When the (101) surface of AgIn2AsTe2 in Cc is calculated with r2SCAN+rVV10, the surface formation energy is 0.45 J m⁻².
When the (0001) facet of Au5SbSn4 in R-3m is calculated with DFT-r2SCAN, the surface formation energy is 0.60 J m⁻².
We ran r2SCAN+rVV10 on the (20-21) facet of Lu2Se in P6_3/mmc and found that its surface formation energy is 1.15 J m⁻².
We ran DFT-r2SCAN on the (10-14) facet of SbSc2Te in R-3m and found that its surface formation energy is 0.49 J m⁻².
When the (221) surface of B2 ScPt in Pm-3m is calculated with DFT-PBEsol, the surface formation energy is 1.51 J m⁻².
We ran DFT-r2SCAN on the (21-31) facet of Al2O4Zn in R-3 and found that its surface formation energy is 1.69 J m⁻².
When the (221) surface of Zr3InC4 in Pm-3m is calculated with DFT-r2SCAN, the surface formation energy is 1.25 J m⁻².
We ran DFT-r2SCAN on the (013) surface of ZrTiCo in Pnma (no spin) and found that its surface formation energy is 2.16 J m⁻².
We ran r2SCAN+rVV10 on the (101) facet of Ba2O3Sr in Immm and found that its surface formation energy is 0.78 J m⁻².
When the (110) facet of Al3Pt4Sc2 in Cmce is calculated with DFT-r2SCAN, the surface formation energy is 1.62 J m⁻².
When the (001) facet of AlHf2Si in Amm2 is calculated with DFT-r2SCAN, the surface formation energy is 2.17 J m⁻².
When the (0001) surface of AgBiO3 in R-3 is calculated with DFT-r2SCAN, the surface formation energy is 0.28 J m⁻².
We ran DFT-r2SCAN on the (100) facet of larnite (Ca2O4Si) and found that its surface formation energy is 0.89 J m⁻².
We ran r2SCAN+rVV10 on the (100) facet of NaS2Sb in C2/m and found that its surface formation energy is 0.29 J m⁻².
We ran DFT-r2SCAN on the (010) facet of Ca2O4Zr in C2/m and found that its surface formation energy is 0.75 J m⁻².
We ran DFT-r2SCAN on the (111) facet of CaGeN in P4/nmm and found that its surface formation energy is 0.71 J m⁻².